PET-OMat-S (machine-learned potential) gives Mn3Rh3Sn2 in P4mm a lowest zone-center optical phonon frequency (negative if imaginary) of 95.36 cm^-1.